Calculated properties

crystal; system; method; remark; quadrupole coupling C_Q of ¹⁷O [MHz]; field-gradient asymmetry η
amorphous InGaZnO4 (cooled at 270 K/ps); "O atom (bonded to 1 In and 2 Ga; 3.75 Å from the defect) at an O vacancy holding one H (charge -1; as H on metal; the missing O was bonded to 2 In and 1 Ga; nearest metals Ga at 1.6 Å, In at 2.1 Å, In at 2.7 Å, Ga at 3.5 Å and Ga at 3.6 Å)"; r2SCAN; "such values missed their lab check; a learned potential made the glass; it may ionize in a larger cell; metals trap two of the electrons, and in HSE06 such forms are almost never as stable as charge +1"; 4.48; 0.13